* W2VS4Te2 in P3m1: DFT-LDA (remark: doubtful: the smearing may have much effect on the result) net magnetization 0.06 μB/atom
* brookite TiO2 in Pbca: HSE06 hybrid DFT calculated energy band gap 3.79 eV [lab value: band gap = 3.1 eV (brookite)]
* Hg2Mg2S3Te in P4mm: r2SCAN meta-GGA reflectivity at 589 nm 28.82 %, refractive index n (λ = 589 nm) 2.866, extinction coefficient k at 589 nm 1.077, refractive index n (λ = 193 nm) 2.162, extinction coefficient k at 193 nm 1.619
* Mn6FeGaO2 in Fm-3m: RPA@PBEsol (remark: doubtful: it includes the strain energy of another functional's geometry) enthalpy of formation -0.43 eV per atom
* MgHfPtZn in P4_2/mmc: PET-OMAD-S (machine-learned potential) bulk modulus B 129 GPa
* ordered Ge0.8Si0.2C in R3m: HSE06 hybrid DFT near-Fermi-level density of states (DOS, window half-width ≈ 0.2 eV) 0.128 states/eV per atom
* Ni2Ag3 in I4/mmm: DFT (PBEsol) enthalpy of formation 0.13 eV per atom
* eta-AuSn4 in Ccce: DFT-LDA near-Fermi-level density of states (DOS, window half-width ≈ 0.2 eV) 0.433 states/eV per atom
* Ba4Sn in I4/m: PET-OMAD-S (machine-learned potential) (remark: doubtful: it relaxed to a cell whose proportions differ from the given one's by over 8%) lowest optical phonon frequency at Γ (imaginary shown as negative) 44.83 cm-1
* Na2LiAg3C6 in R32: DFT-LDA volume 18.2 Å^3/atom
* A15 trichromium silicide, biaxially strained by +3% in the (001) plane: r2SCAN meta-GGA ρ 6.548 g/cm³, average distance from each atom to its closest neighbor 2.320 Å, minimum distance from Cr to its nearest neighbors 2.200 Å, first-shell Cr bond distance (max.) 2.802 Å, out-of-plane strain normal to (001) -1.627 % [lab value: unstrained Cr3Si (A15, Pm-3n): density = 6.52 g/cm³ (pycnometric)]
* Ti3Nb in Pmmn, +1.5% shear, axes [100] and [010]: DFT (PBEsol) near-Fermi-level density of states (DOS, window half-width ≈ 0.2 eV) 1.291 states/eV per atom, strain energy per atom 0.319 meV/atom, shearing stress 0.410 GPa
* FrKNaBi in P-3m1: N12-SX (remark: doubtful: the gap is so narrow that the bands may be crossed or inverted) calculated minimum direct energy gap 0.140 eV
* SnHf2S2Se4 in P3m1: HSE06 hybrid DFT calculated minimum direct energy gap 2.109 eV
* CsOsF6 (cesium hexafluoroosmate(V)) in R-3m, +1% [1-100] uniaxial strain: r2SCAN meta-GGA (remark: doubtful) conduction-band effective mass 5.51 m₀
* VCu6In in P4/mmm: r2SCAN+rVV10 (remark: not the ground state) volume 13.0 Å^3/atom